r²SCAN predicts that triclinic Zn2InO4 (P-1) has a maximum local magnetic moment of 0.55 Bohr magnetons, a μ_0M_s of 0.00 T and an E(lowest non-FM order) − E(FM) of -25 meV per magnetic atom.

r²SCAN+rVV10 gives LuVBi2 (R-3m) a ΔH_f of -0.3 eV atom⁻¹.

r²SCAN+rVV10 predicts that monoclinic NbAs3O3 (P2_1) (non-spin-polarized) has a density of 5.06 g cm⁻³, an atomization energy per atom of 5.03 eV atom⁻¹ and a density of states at the Fermi energy of 0.017 per eV per atom.

r²SCAN gives LaMgNiN3 (P4/nmm) a ΔH_f of -0.5 eV atom⁻¹.